Calculated properties

[DFT (r2SCAN)] Ca2InN [P63/mmc, #194]: shear modulus = 18 GPa, Young's modulus = 49 GPa
[r²SCAN+rVV10] C18F16 [P-1, #2]: shear modulus = 5 GPa, Young's modulus = 14 GPa
[DFT (r2SCAN)] Sc2Zr [C2/m, #12]: shear modulus = 42 GPa, Young's modulus = 104 GPa
[DFT (PBEsol)] CoGe2 [Cmce]: shear modulus = 76 GPa, Young's modulus = 194 GPa
[DFT (r2SCAN)] YbMn2Sb2 [P-3m1, #164]: shear modulus = 29 GPa, Young's modulus = 72 GPa
[DFT (r2SCAN)] Ca3TaN3 [Cmcm]: shear modulus = 49 GPa, Young's modulus = 124 GPa
[DFT (r2SCAN)] Bi7CuV8O32 [P1, #1]: shear modulus = 34 GPa, Young's modulus = 88 GPa
[DFT (r2SCAN)] Y2ZrO5 [P21/c, #14]: shear modulus = 53 GPa, Young's modulus = 142 GPa
[r²SCAN+rVV10] Sr2PdBe [R3m, #160]: shear modulus = 10 GPa, Young's modulus = 27 GPa
[r²SCAN+D4] BiSb7Te12 [C2/m, #12]: shear modulus = 18 GPa, Young's modulus = 45 GPa
[r²SCAN+U+rVV10] Ba16BeMn7I48 [P-1]: shear modulus = 9 GPa, Young's modulus = 24 GPa
[DFT (r2SCAN)] Zr2Si [P-62m]: shear modulus = 75 GPa, Young's modulus = 189 GPa